{"compound": "gas-phase dissociative ionization e⁻ + nPrNH2 → C2H5 + CH2NH2⁺ + 2 e⁻", "system": "parent molecule: propylamine", "method": "PBE0-D3(BJ)//ωB97X-D3(BJ)", "thermochemical threshold energy at 0 K [eV]": 9.66}
{"compound": "the gas-phase dissociative electron attachment e⁻ + TiF3Cl → TiF3⁻ + Cl", "method": "r²SCAN-D4//ωB97X-D3(BJ)", "remark": "not checked against measurements", "thermochemical threshold energy at 0 K [eV]": 3.52}